Simulation summary

1. bare β-Si3N4(0001), N atom (bonded to H and 2 Si, and to Si of the surface) of intact adsorbed SiMe3(NHSiMe3), coverage 0.67 per nm²: r²SCAN ΔSCF on r²SCAN+rVV10 geometries (remark: its lab check passed, but had no case like this; the surface is metastable, as it has a lower form; at best metastable, as a reacted form is lower) binding energy Eb of the nitrogen 1s level with respect to the vacuum level of the surface without adsorbates (calibrated to one measured line) 405.19 eV, XPS chemical shift of N 1s from the substrate component 2.55 eV, initial-state part of BE(N 1s) − BE(substrate N 1s) 2.31 eV, N 1s final-state shift vs. the substrate line 0.24 eV
2. α-cristobalite SiO2(101) surface with 4.9 single silanol groups per nm², N atom (in C10H24N3O3W; bonded to C and W; one of 2 alike) of the adsorbed product of the step O-W(NtBu)2(NMe2)* + O3 → O-W(NtBu)2(NMeCH2-OOOH)* (earlier: W(NtBu)2(NMe2)2 binds at O-H and loses NMe2 as HNMe2), surface concentration Γ = 0.61 nm⁻²: PBEsol ΔSCF on r²SCAN+rVV10 geometries (remark: its lab check passed, but had no case like this; the product may have lower forms) binding energy Eb of the nitrogen 1s level with respect to the vacuum level of the surface without adsorbates (calibrated to one measured line) 403.01 eV
3. AlN(10-10) with coadsorbed NH2 and H, one on each first-layer Al and N atom, respectively, surface N atom (bonded to 3 H and Al; donating 2 H bonds to F, donating an H bond to N; 0.1 Å above the adsorbate-free surface's top heavy atom) beside intact adsorbed WF6, surface concentration Γ = 1.08 nm⁻²: HSE06 ΔSCF on r²SCAN+rVV10 geometries (remark: its lab check passed, but had no case like this; at best metastable, as a reacted form is lower; a bond of the surface opens) binding energy Eb of the nitrogen 1s level with respect to the vacuum level of the surface without adsorbates (calibrated to one measured line) 404.25 eV, XPS chemical shift of N 1s from the substrate component 3.31 eV
4. bare cubic TaN(100), distorted, N atom (bonded to 3 C, and to Ta of the surface) of intact adsorbed NMe3, coverage 0.65 per nm²: PBEsol ΔSCF on r²SCAN+rVV10 geometries (remark: its lab check passed, but had no case like this; the thin slab distorts; the surface is metastable, as it has a lower form; the slab is probably too thin, so it may be 0.4 eV off; the hole is probably overscreened in this small cell) N 1s core-level binding energy (CLBE, Fermi-level reference, aligned to one measured peak) 401.47 eV, XPS chemical shift of N 1s from the substrate component 2.83 eV